DFT results

We ran HSE06 on r²SCAN geometries on a Ga atom (bonded to 5 O; 3.86 Å from the defect) at interstitial H (charge +1; as a hydroxyl; nearest metals Ga at 2.5 Å, Ga at 2.5 Å, In at 2.7 Å, In at 2.7 Å and In at 3.0 Å) in a-InGaZnO₄ (cooling rate 3 K/ps) (remark: such values missed their lab check; a learned potential made the glass) and found that its quadrupole coupling C_Q of ⁷¹Ga is -20.7 MHz.
When NaCl-type tin antimonide is calculated with r²SCAN + Boltzmann transport with electron-phonon scattering (remark: this method missed its lab check on Hall coefficients for a constant mean free path; without dispersion, so weakly bound layers or chains may lie too far apart; the phonons aren't converged), the ordinary weak-field Hall coefficient at 295 K (negative if electron-like) is -1.73 ×10⁻¹⁰ m³/C and the phonon-limited Hall mobility at 295 K is 16 cm²/(V s).
We ran PBEsol on the band of the Si-H stretch of SiH2 bonded to I and O (2 modes per cell) at the reacting site after the step O-H* + SiH2I2 → O-SiH2I* + HI on amorphous SiO₂ with 4.1 OH/nm² (supercell cross-section 1.5 nm²) (remark: one small patch, and a learned potential made the glass; the product may have lower forms) and found that its mean length of the stretching bonds is 1.489 Å.
We ran r2SCAN on the Mg-F pair (Mg on Cu's site and F on Cu's site) in copper (No. 225) (108-site supercell, pair separation 4.25 Å, lattice-site separation 4.37 Å, 2 common host neighbors) (remark: this method missed its lab check on indium's pairs in Cu and Ag) and found that its binding energy (positive if they attract) is 0.009 eV.